DFT results

[PET-OMat-S (machine-learned potential)] Al2AsP (P-4m2, tetragonal): highest zone-centre vibration of the computed cell = 403.7 cm⁻¹
[HSE] Rb2YScSe2S2 (P2/m, monoclinic): highest zone-centre vibration of the computed cell = 277.4 cm⁻¹, energy of mixing from Rb2YScSe4 and Rb2YScS4 in the P2/m structure = 4.921 meV/atom
[HSE] MnTe (Cmc21), -2.4% biaxial strain in the (100) plane: highest zone-centre vibration of the computed cell = 194.6 cm⁻¹, largest spin moment on one atom = 4.598 μB, energy relative to the unstrained cell = 5.968 meV/atom, mean in-plane stress, positive in tension = -1.190 GPa [expt.: unstrained MnTe (NiAs type, P63/mmc): ordered moment 5 μB (for Mn)]
[rev-vdW-DF2] CsRb2KH4 (P4/mmm, tetragonal): highest zone-centre vibration of the computed cell = 666.7 cm⁻¹
[PET-MAD-S 1.6 (machine-learned potential)] NaLi5H4At2 (C222, orthorhombic): highest zone-centre vibration of the computed cell = 878.9 cm⁻¹, energy of mixing from Na3H2At and Li3H2At in the I4/mmm structure = 4.442 meV/atom
[GGA-PBEsol] Sn2O3 (P21/c): highest zone-centre vibration of the computed cell = 627.6 cm⁻¹
[r²SCAN] BaAgI2Br (C2, monoclinic): highest zone-centre vibration of the computed cell = 138.1 cm⁻¹, energy of mixing from BaAgI3 and BaAgBr3 in the C2/m structure = 12.85 meV/atom
[r²SCAN] orthorhombic MgGeN2 (Pna21): highest zone-centre vibration of the computed cell = 793.6 cm⁻¹
[PET-OMat-S (machine-learned potential)] Na2In4I3Cl3 (C2, monoclinic): highest zone-centre vibration of the computed cell = 186.9 cm⁻¹
[r²SCAN] KCuAgBiCl6 (R3): highest zone-centre vibration of the computed cell = 265.2 cm⁻¹
[HSE] ZnHgIn2F10 (P-1, triclinic): highest zone-centre vibration of the computed cell = 551.9 cm⁻¹
[PET-OMat-S (machine-learned potential)] LaYIn2S6 (Pmn2_1, orthorhombic): highest zone-centre vibration of the computed cell = 307.2 cm⁻¹
[rVV10] tin monoarsenide (SnAs) (C2/m, monoclinic): highest zone-centre vibration of the computed cell = 210.9 cm⁻¹
[GGA-PBEsol] SrPbHf2S6 (Imm2): highest zone-centre vibration of the computed cell = 426.9 cm⁻¹
[HSE] La5YSc2O12 (P1, triclinic): highest zone-centre vibration of the computed cell = 585.0 cm⁻¹, energy of mixing from Y3ScO6 and La3ScO6 in the R-3 structure = 7.662 meV/atom
[r²SCAN+D3(BJ)-ATM] CsKGeCl6 (F-43m, cubic): highest zone-centre vibration of the computed cell = 307.9 cm⁻¹, energy of mixing from K2GeCl6 and Cs2GeCl6 in the I4/m structure = 9.198 meV/atom
[r²SCAN] NbVFe2Sb2 (P-4m2, tetragonal): highest zone-centre vibration of the computed cell = 344.3 cm⁻¹, energy of mixing from NbFeSb and VFeSb in the F-43m structure = 14.41 meV/atom
[GGA-PBEsol] Ag2GaBTe4 (I-4): highest zone-centre vibration of the computed cell = 492.4 cm⁻¹, hole mass (harmonic mean over directions) = 0.182 m_e
[SevenNet-l3i5 (machine-learned potential)] CaCoOS (Cmc2_1, orthorhombic), +3% shear strain between [010] and [100]: highest zone-centre vibration of the computed cell = 413.2 cm⁻¹, energy relative to the unstrained cell = 1.232 meV/atom, shear stress = 0.779 GPa
[N12] Fe2AsPTe2 (P-1, triclinic): highest zone-centre vibration of the computed cell = 438.0 cm⁻¹, energy of mixing from FePTe and FeAsTe in the P21/c structure = 7.845 meV/atom
[HSE] InGa3PSbAs2 (Pmm2, orthorhombic): highest zone-centre vibration of the computed cell = 354.5 cm⁻¹, energy of mixing from InGa3PAs3 and InGa3PSb3 in the Pmm2 structure = 3.173 meV/atom
[r²SCAN+D3(BJ)] Mo2W2Se7S (Cm, monoclinic): highest zone-centre vibration of the computed cell = 412.8 cm⁻¹, energy of mixing from MoWSe4 and MoWS4 in the P-6m2 structure = 6.101 meV/atom
[rev-vdW-DF2] CaClAt (P4/nmm, tetragonal): highest zone-centre vibration of the computed cell = 241.4 cm⁻¹
[r²SCAN] Sn2Pb2S3Se (Cm, monoclinic): highest zone-centre vibration of the computed cell = 218.6 cm⁻¹
[PET-OMAD-S+D3(BJ) (machine-learned potential)] I2Cl (P1, triclinic): highest zone-centre vibration of the computed cell = 311.1 cm⁻¹
[GGA-PBEsol] BaBi2B2O7 (R32, rhombohedral): highest zone-centre vibration of the computed cell = 901.5 cm⁻¹
[r²SCAN] Li2PbGeSe3S (Cm): highest zone-centre vibration of the computed cell = 369.5 cm⁻¹, energy of mixing from Li2PbGeSe4 and Li2PbGeS4 in the I-42m structure = -0.218 meV/atom
[SevenNet-l3i5 (machine-learned potential)] nickelous oxide (NiO) (R-3m, rhombohedral), -1.5% uniaxial strain along [11-20]: highest zone-centre vibration of the computed cell = 390.8 cm⁻¹, energy relative to the unstrained cell = 1.317 meV/atom, uniaxial stress, positive in tension = -2.967 GPa
[GGA-PBEsol] Ga3AsN2 (Cmc2_1, orthorhombic): highest zone-centre vibration of the computed cell = 597.4 cm⁻¹, energy of mixing from GaN and GaAs in the P63mc structure = 154.9 meV/atom
[HSE] HgMgZnS3 (Cm, monoclinic): highest zone-centre vibration of the computed cell = 360.2 cm⁻¹, energy of mixing from HgZn2S3 and HgMg2S3 in the R3m structure = 3.987 meV/atom
[r²SCAN] KNa3H2O2Cl2 (Pm, monoclinic): highest zone-centre vibration of the computed cell = 3779 cm⁻¹, energy of mixing from K2HOCl and Na2HOCl in the P21/m structure = 19.58 meV/atom
[DFT-LDA] Ca2RuH6 (Fm-3m, cubic): highest zone-centre vibration of the computed cell = 1843 cm⁻¹